Simulation summary

Crystal & Symmetry & System & Functional & Result & experiment \\
\hline
LiB (lithium boride) & P63/mmc, hexagonal & - & PBEsol & crystal density 1.386 g/cm^3; mean NN distance 1.989 angstrom; unit-cell parameter a 3.972 angstrom; c-axis lattice parameter 3.113 angstrom; average Li-site bond length (6 nearest neighbors) 2.422 angstrom & - \\
SnS2 & R-3m & - & r²SCAN+D3(BJ) & crystal density 4.368 g/cm^3; mean NN distance 2.568 angstrom; unit-cell parameter a 3.659 angstrom; c-axis lattice parameter 17.99 angstrom; average S-site bond length (3 nearest neighbors) 2.568 angstrom & SnS2 (hexagonal, P-3m1): density 4.5 g/cm³ \\
Sn3S5Te & P3m1, trigonal & - & r²SCAN+rVV10 & crystal density 4.848 g/cm^3; mean NN distance 2.624 angstrom; unit-cell parameter a 3.728 angstrom; c-axis lattice parameter 18.32 angstrom; average distance from the Sn site to its first coordination shell 2.593 angstrom & - \\
cubic ZnS & - & - & HSE06 & crystal density 4.065 g/cm^3; mean NN distance 2.347 angstrom; unit-cell parameter a 5.420 angstrom; shortest Zn–X distance (X any atom) 2.347 angstrom & density 4.079 g/cm³ (cubic, single crystal, 302 K), a = 5.406 Å (zincblende) \\
HfWO4 & P-421m & - & r2SCAN & crystal density 9.941 g/cm^3; mean NN distance 1.986 angstrom; unit-cell parameter a 4.897 angstrom; c-axis lattice parameter 5.938 angstrom; average W-site bond length (6 nearest neighbors) 2.001 angstrom & - \\
intermetallic Ca5Ga4Sn & P4/mmm, tetragonal & - & r2SCAN & crystal density 3.962 g/cm^3; mean NN distance 3.160 angstrom; unit-cell parameter a 3.664 angstrom; c-axis lattice parameter 18.67 angstrom; average Ga-site bond length (14 nearest neighbors) 3.377 angstrom & - \\
V3MoC4 & I4/mmm & - & r2SCAN & crystal density 6.620 g/cm^3; mean NN distance 2.089 angstrom; unit-cell parameter a 4.211 angstrom; c-axis lattice parameter 16.80 angstrom & - \\
Cu2AlInO4 (copper aluminum indium oxide) & R-3m, rhombohedral & - & HSE06 & crystal density 5.842 g/cm^3; mean NN distance 1.901 angstrom; unit-cell parameter a 3.078 angstrom; c-axis lattice parameter 69.19 angstrom; average Al-site bond length (6 nearest neighbors) 1.993 angstrom & - \\
NpCuS2 (neptunium copper sulfide) & P21/c, monoclinic & - & PBEsol & crystal density 8.651 g/cm^3; mean NN distance 2.372 angstrom; unit-cell parameter a 6.226 angstrom; unit-cell parameter b 6.887 angstrom; c-axis lattice parameter 6.610 angstrom; conventional unit cell angle β 98.90 deg & - \\
CaYSe2 (calcium yttrium selenide) & R-3m, rhombohedral & - & r2SCAN & crystal density 4.805 g/cm^3; mean NN distance 2.908 angstrom & - \\
KTaO3 (potassium tantalum oxide) & Pnma, orthorhombic & at 3 gigapascals & HSE06 & crystal density 6.061 g/cm^3; mean NN distance 2.050 angstrom; average K-site bond length (4 nearest neighbors) 2.504 angstrom & KTaO3 (cubic perovskite, Pm-3m) at ambient pressure: density 7.012 g/cm³ \\
PbFBr & P4/nmm, tetragonal & - & r²SCAN+rVV10 & crystal density 7.735 g/cm^3; mean NN distance 2.753 angstrom; unit-cell parameter a 4.171 angstrom; c-axis lattice parameter 7.556 angstrom; shortest Pb–X distance (X any atom) 2.539 angstrom & a = 4.18, c = 7.59 Å (PbFCl type) \\
WSeTe & Cm, monoclinic & - & r²SCAN+D3(BJ) & crystal density 9.161 g/cm^3; mean NN distance 2.615 angstrom & - \\
Sc5PAs4 & Immm, orthorhombic & - & r2SCAN & crystal density 4.556 g/cm^3; mean NN distance 2.712 angstrom; unit-cell parameter a 3.851 angstrom; unit-cell parameter b 5.452 angstrom; c-axis lattice parameter 19.29 angstrom; average Sc-site bond length (6 nearest neighbors) 2.726 angstrom & - \\
Au2InO4 & I41/a & - & r2SCAN & crystal density 10.97 g/cm^3; mean NN distance 2.101 angstrom; unit-cell parameter a 5.856 angstrom; c-axis lattice parameter 10.12 angstrom; average Au-site bond length (4 nearest neighbors) 2.086 angstrom & - \\
Fe2S2ClI & Pmm2, orthorhombic & - & rev-vdW-DF2 & crystal density 4.682 g/cm^3; mean NN distance 2.320 angstrom; unit-cell parameter a 3.418 angstrom; unit-cell parameter b 4.392 angstrom; c-axis lattice parameter 7.989 angstrom; average Fe-site bond length (6 nearest neighbors) 2.324 angstrom & - \\